TaWMoP<sub>3</sub> in P3m1 was studied in PET-OMat-S (machine-learned potential), where its bulk modulus K equals 212 GPa.

SrAl<sub>2</sub>Ge<sub>2</sub> in P-3m1 (on the lattice of SrAl2Si2) was studied in r²SCAN, where its theoretical E<sub>gap</sub> equals 0.00 eV.

Within r²SCAN, CoAl in P213 is found to have a volume per atom of 11.8 Å3/atom.

Within r²SCAN, CuAu-ordered Ga<sub>0.5</sub>Al<sub>0.5</sub>As in P-4m2 is found to have a directionally averaged hole effective mass (harmonic mean) of 0.197 m_0.

magnesium silver antimonide (MgAgSb) in F-43m was studied in WC, where its density of electronic states g(E) within roughly 0.4 eV on either side of the Fermi level equals 0.158 states/eV per atom.

boron nitride (BN) in Fmm2 (at 2 GPa) was studied in r²SCAN, where its directionally averaged hole effective mass (harmonic mean) equals 0.926 m_0.

TaWGe4 in P4/mmm was studied in r²SCAN, where its enthalpy of formation equals -0.01 eV per atom.

In the lab, Si (Fd-3m) shows a linear thermal expansion coefficient of 2.6 10⁻⁶/K (substrate). diamond cubic silicon in Fd-3m was studied in GGA-PBEsol (remark: doubtful), where its directionally averaged linear coefficient of thermal expansion (CTE) at 300 K equals 2.413 ppm/K.